Simulation summary

HSE06 predicts that MgScAu2 (P4/mmm) has a calculated VBM–CBM gap of 0.00 eV.
WC predicts that V2Nb2CN3 (P4mm) has a calculated VBM–CBM gap of 0.00 eV.
WC predicts that Ba2H2AtCl (P4mm) (remark: doubtful: it includes the strain energy of another functional's geometry) has a mixing enthalpy with respect to P4/nmm BaHAt and P4/nmm BaHCl of 29.41 meV/atom.
PET-OMAD-S+D3(BJ) (machine-learned potential) gives Cu2GaBS4 (I-4) (+1.5% uniaxial strain along [100]) a lowest q = 0 optical phonon frequency ν_opt (minus sign if imaginary) of 80.57 cm-1.
r2SCAN gives Al3N2P (Imm2) (-1.6% biaxial strain in the (001) plane) (remark: without LO-TO splitting) a top zone-centre optical mode of 671 cm-1.
AM05 predicts that TlRbBi2S4 (C2) has an enthalpy of formation of -0.61 eV atom⁻¹.
HSE06 predicts that RbKMgH4 (I4mm) (at 5 GPa) has a calculated smallest direct gap of 4.885 eV.
rev-vdW-DF2 predicts that Rb2HfBrI5 (I4mm) has a calculated VBM–CBM gap of 2.07 eV.
MACE-MPA-0 (machine-learned potential) predicts that Ti2Pd3Ag (P4mm) has an enthalpy of formation of -0.50 eV atom⁻¹.
SG4 gives cubic CsYbCl3 (+0.8% uniaxial strain along [110]) a cell volume per atom of 30.2 Å³/atom.
OFR2 gives Mo4GeC2Sb (P-6m2) a mean density of states in a window of roughly ±0.2 eV centred on EF of 0.555 states/eV per atom.
PBEsol+U predicts that Gd3GaO (Pm-3m) (-3.6% uniaxial strain along [001]) (remark: not the ground state) has a total magnetic moment per atom of 4.37 μB/atom.